compound, case, functional, remark, result
freestanding (011)-oriented monoclinic Hf0.5Zr0.5O2 (P21/c) thin film with a thickness of 8 cation layers, "layered Hf/Zr ordering, 5 adsorbed H2O per face, 38 Å² surface cell", r2SCAN+rVV10, not checked against measurements; some molecules are loosely bound and turn easily; sensitive to the arrangement of H; the k-mesh can miss a band edge, "electron affinity (from the bulk band edge, mean of both faces) 1.54 eV"
free-standing (01-11) film of 6 cation layers cut from hexagonal (P-3m1) La2O3, "clean slab, indexed to a 3.9 × 3.9 × 6.1 Å bulk cell", r2SCAN+rVV10, not checked against measurements, "mean cation Bader charge in cation layer 1 (counted from the surface, mean of both faces) 2.07 e; mean cation Bader charge in cation layer 2 (counted from the surface, mean of both faces) 2.08 e; mean cation Bader charge in cation layer 3 (counted from the surface, mean of both faces) 2.08 e"
amorphous indium zinc oxide (1:1 In:Zn) with one O replaced by N, "EF = EC, relative to ½N2 and ½O2, O site bonded in the pristine host to Zn at 1.92, 1.96 and 2.04 Å and In at 2.21 Å", r2SCAN, "a learned potential made the glass; not checked against measurements, and a related check on crystals missed; one site in one model; includes a lasting rearrangement of the glass", formation energy (charge +1) 4.51 eV
Co(0001) slab with adsorbed atomic Si, -, rev-vdW-DF2, -, net Bader charge on the adsorbate 0.35 e; work function change on adsorption (one adsorbate per 0.85 nm²) -0.12 eV; highest harmonic wavenumber of the adsorbate 315 cm-1